Simulation summary

According to RPBE, osmium at the coincidence-lattice interface of copper (111) with the (0001) face of β-phase Si3N4 (Γ = 1/0.50 atoms/nm², 9:1 interface supercell, twisted by 0°, Si3N4 lattice strained -0.3% and -0.3%) (remark: not checked against measurements; an idealized interface, with no sites tried inside the Si3N4) has a segregation energy from a substitutional site in bulk Cu (negative if bound) (most stable site) of -0.40 eV. At the r2SCAN level, Au in the symmetric tilt Σ3(111)/[1-10] GB of fcc Cu (solute on the Cu site 2.1 Å away from the interface plane, boundary area of 0.66 nm² per solute atom) (remark: this method missed its lab check) shows a segregation energy from a substitutional site in bulk Cu (negative if bound) of 0.01 eV. At the r2SCAN level, V at the coincidence-lattice interface between Cu(111) and Si-terminated 3C-SiC(111) (Γ = 1/0.72 atoms/nm², 13:9 interface supercell, twisted by 13.9°, SiC lattice strained -1.4% and -1.4%) (remark: not checked against measurements; an idealized interface, with no sites tried inside the SiC) shows a segregation energy from a substitutional site in bulk Cu (negative if bound) (most stable site) of -0.91 eV. At the r2SCAN level, Si-segregated Cu(001)/TiN(001) coincidence interface (substituting for Cu 0.8 Å from the interface plane, one solute atom per 0.83 nm², matched at 13:9 surface cells, rotated by 33.7°, TiN strained by 1.5% and 1.5%) (remark: not checked against measurements; an idealized interface, with no sites tried inside the TiN) shows a segregation energy from a substitutional site in bulk Cu (negative if bound) of -0.11 eV.